* Ca2H3Br [P-3m1], (10-10) slab, 10.0 Å thick film: DFT-HSE06 theoretical band-gap energy 2.64 eV
* Ga2SiSe [I-42d]: DFT-HSE06 theoretical band-gap energy 1.74 eV